Q: What does WC give for tetragonal Ruddlesden-Popper Sr3Hf2O7?
A: The computed smallest direct gap is 3.745 eV.